Calculated properties

r2SCAN meta-GGA predicts that La3Cu2Ga9 [Immm] has a volume-normalised absorption cross-section of a small spherical particle in water over 400–700 nm of 13 μm²/μm³ and a volume-normalised absorption cross-section of a small spherical particle in water over 700–1350 nm of 4.3 μm²/μm³. r2SCAN meta-GGA predicts that Mg2Pt4CuSi3 [P-4m2] has a volume-normalised absorption cross-section of a small spherical particle in water over 400–700 nm of 21 μm²/μm³ and a volume-normalised absorption cross-section of a small spherical particle in water over 700–1350 nm of 4.4 μm²/μm³. r2SCAN meta-GGA gives Hf3RhC [Cmcm] a volume-normalised absorption cross-section of a small spherical particle in water over 400–700 nm of 17 μm²/μm³ and a volume-normalised absorption cross-section of a small spherical particle in water over 700–1350 nm of 4.8 μm²/μm³. r2SCAN meta-GGA gives LaIn₂Pb [P4/mmm, no. 123] a volume-normalised absorption cross-section of a small spherical particle in water over 400–700 nm of 16 μm²/μm³ and a volume-normalised absorption cross-section of a small spherical particle in water over 700–1350 nm of 3.5 μm²/μm³.